Simulation summary

HSE06 predicts that a (010)-oriented Zn2Hg2S3Se surface [Cm, monoclinic] (t_film = 6.0 Å) has a conduction band minimum below the vacuum level of 3.84 eV. r²SCAN gives a (010)-oriented ZnMg2O3 surface [Cmmm, orthorhombic] (t_film = 19.1 Å) a conduction band minimum below the vacuum level of 2.30 eV. rev-vdW-DF2 gives a neutral Zr vacancy (next to 4 S and 2 Se) in a sheet of Zr3S2Se4 (27-atom cell) (remark: doubtful) a conduction band minimum below the vacuum level of 4.98 eV. HSE06+D3(BJ) gives a sheet of 3R-WS2 [R3m] (2 layers) (remark: doubtful) a conduction band minimum below the vacuum level of 3.82 eV. HLE17 predicts that an isolated sheet of ordered PtS1.5Se0.5 has a conduction band minimum below the vacuum level of 5.87 eV. HSE06 predicts that the (110) surface of RuFeP4 [P2/m] (12.2 Å film) has a conduction band minimum below the vacuum level of 4.84 eV. LDA gives a (010)-oriented Y2SSe2 surface [Immm, orthorhombic] (t_film = 8.4 Å) a conduction band minimum below the vacuum level of 4.35 eV. r2SCAN+rVV10 predicts that a (001)-oriented ordered PbS0.25Se0.75 surface [P2_1/m, monoclinic] (t_film = 12.1 Å) has a conduction band minimum below the vacuum level of 3.28 eV. vdW-DF-cx gives the (11-20) surface of LiBC [P63/mmc] (4.1 Å film) a conduction band minimum below the vacuum level of 3.69 eV. mBEEF gives a (100)-oriented OsRbCsO4 surface [I-4, tetragonal] (t_film = 6.6 Å) a conduction band minimum below the vacuum level of 2.38 eV. LDA predicts that an isolated sheet of IrPS3Se [C2/m, monoclinic] (2 monolayers) has a conduction band minimum below the vacuum level of 4.48 eV. HSE06+D3 predicts that an isolated sheet of ordered HfS0.5Se1.5 [Pmn2_1, orthorhombic] (3 monolayers) (remark: doubtful) has a conduction band minimum below the vacuum level of 4.88 eV. LDA+U gives a sheet of Ta2Cr2O11 [R-3m] (1 layer) a conduction band minimum below the vacuum level of 6.57 eV. r²SCAN predicts that a (100)-oriented HfBa2Se4 surface [I4/mmm, tetragonal] (t_film = 5.1 Å) has a conduction band minimum below the vacuum level of 2.87 eV. r2SCAN+D3(BJ) predicts that an isolated sheet of AlGaS3 [Cmc2_1, orthorhombic] (1-layer) has a conduction band minimum below the vacuum level of 3.66 eV. r²SCAN gives a (110)-oriented ordered BaSe0.5Te0.5 surface [P4/mmm, tetragonal] (t_film = 10.1 Å) a conduction band minimum below the vacuum level of 2.29 eV. r²SCAN predicts that a (110)-oriented ordered Sr0.8Ca0.2O surface [I4/m, tetragonal] (t_film = 22.6 Å) (remark: doubtful: two programs disagree under PBEsol) has a conduction band minimum below the vacuum level of 0.80 eV. PBEsol gives an isolated sheet of AlGaSe3 a conduction band minimum below the vacuum level of 4.39 eV. HISS gives an isolated sheet of YBr3 [R-3, rhombohedral] (2 monolayers) a conduction band minimum below the vacuum level of 3.00 eV. LDA gives a (11-20)-oriented Al4InAsSb4 surface [R3m, rhombohedral] (t_film = 6.5 Å) a conduction band minimum below the vacuum level of 4.91 eV. LDA predicts that a (110)-oriented BiF3 surface [Cmcm, orthorhombic] (t_film = 13.7 Å) has a conduction band minimum below the vacuum level of 3.17 eV. r²SCAN gives the (100) surface of Cd2SeTe [P4/nmm] (4.2 Å film) a conduction band minimum below the vacuum level of 3.99 eV. LDA predicts that an isolated sheet of ordered PtSe1.5Te0.5 [P2_1/m, monoclinic] (1-layer) has a conduction band minimum below the vacuum level of 5.06 eV. HSE06 gives a (11-20) film of HgGeS (about 9 Å thick, with Pb for the outermost Ge) a conduction band minimum below the vacuum level of 3.38 eV.